Computed values

Formula & Symmetry & System & Theory & Remark & Result \\
\hline
thortveitite-type In2Ge2O7 & C2/m & Re substituting for Ge, 1 in 8 & r2SCAN-L & doubtful: the moment doesn't fit the electron count, so bands are partly filled on this k-mesh & total spin moment m$_s$ of the cell 2.215 μB; maximum local spin moment 1.354 μB \\
BaYb$_2$NiO$_5$ & - & (100) slab, thickness of about 7 Å, with substitution of the outermost Ni by Mn & PBEsol & doubtful & magnetization M 0.4 μB/atom \\